HSE06//r2SCAN+rVV10 predicts that hydroxylated m-HfO2(001) (7.6 bridging OH nm⁻²) after exchange of 3.8 OH nm⁻² for Cl (1.05 nm² surface cell) has a change in vacuum level on surface modification, aligned to the potential in the slab interior of 0.85 eV.